Calculated properties

Task: estimate the r2SCAN + Landauer transport result for the Σ7 (321)[-111] symmetric tilt grain boundary in fcc Cu (remark: this method missed its lab check).
Answer: area-specific resistance 0.158 fΩ m², mean probability of electron backscattering at the interface 15.3 % and specific Landauer conductance (per unit area) 0.9693 ×10¹⁵ S/m²

Q: What does rev-vdW-DF2//r2SCAN+rVV10 give for the reaction [C2H5O]* + MoF6 → F* + [C2H5O]MoF5 at a full inhibitor layer of ethanol (bound by EtOH + OH* → C2H5O* + H2O; 5.4 per nm²) on amorphous Al2O3 with 7.2 OH per 100 Å² of surface (surface cell area 1.11 nm²) (remark: not checked against measurements; a higher saddle may lie on the way; from a constrained structure, not a true saddle; one patch of a glass that a learned potential made; the slab has a lower form)?
A: The transition-state energy relative to the separated reactants is -0.18 eV and the barrier height measured from the adsorbed state is 0.14 eV.

Q: What does DFT (LDA) give for Al- and Nb-codoped o-HfO2 (Pca2₁), Al at 3.12% and Nb at 3.12% of the cation sublattice (at zero stress, single quasirandom Hf30AlNbO64 supercell without domain walls, tensor axes: 1 long axis, 3 along P (P = 0 in fluorite)) (remark: not checked against measurements)?
A: The C44 is 92 GPa, the C55 is 96 GPa and the C66 is 135 GPa.

Q: What does DFT-PBEsol give for Ti_4 on clean TiN(100) (lowest-energy structure found, unreacted with the surface) (remark: the same calculation in r2SCAN+rVV10 missed its lab check)?
A: The energy released per atom when isolated adatoms aggregate into the cluster (positive if exothermic) is 1.45 eV, the dissociation energy for loss of one atom as an isolated adatom is 2.70 eV, the excess energy per atom relative to the bulk metal is 0.93 eV, the average binding energy per atom of the supported cluster, free-atom reference (positive = bound) is 4.90 eV and the energy to split into supported clusters of 2 and 2 atoms is 2.60 eV.

Task: estimate the RPBE ΔSCF on r2SCAN+rVV10 geometries result for a C atom (bonded to 3 H and Pt, and to 2 Mo of the surface) of intact adsorbed Pt(MeCp)Me3 on bare (110)-oriented molybdenum surface (surface coverage 0.89 nm⁻²) (remark: its lab check passed, but had no case like this; partly dissociated, with a bond stretched by over 18%).
Answer: C 1s core-level binding energy relative to E_F (calibrated against one experimental peak) 283.98 eV

Task: estimate the HSE06 + Boltzmann transport with a constant mean free path result for tetragonal CaPd2P2 [I4/mmm] (geometry optimized at the r²SCAN level) (remark: not checked against measurements).
Answer: orbital contribution to the transverse MR ratio (3-axis avg., B·λ = 100 T·nm) 0.26 %, orbital contribution to the transverse MR ratio (3-axis avg., B·λ = 1000 T·nm) 13 %, orbital Δρ_∥/ρ_0 averaged over three axes at Bℓ = 100 T·nm 0.21 % and orbital Δρ_∥/ρ_0 averaged over three axes at Bℓ = 1000 T·nm 12 %

Q: What does RPBE//rev-vdW-DF2 give for the reaction Ti(N(CH3)2)3(Cp)* → Ti(N(CH3)2)2(Cp)* + N(CH3)2* on Si-terminated C49-TiSi2(021) (axes a < c < b) (remark: the reactant is unbound in this method, so this means little)?
A: The energy barrier for the surface reaction from the adsorbed initial state is 1.34 eV.

Task: estimate the r2SCAN+rVV10 result for GeCl4 on Ru(0001)-(1×1)-H with H in fcc hollow sites (coverage 0.99 × 10¹⁴ cm⁻², molecular state) (remark: not checked against measurements).
Answer: E_ads (negative for stable adsorption) -0.46 eV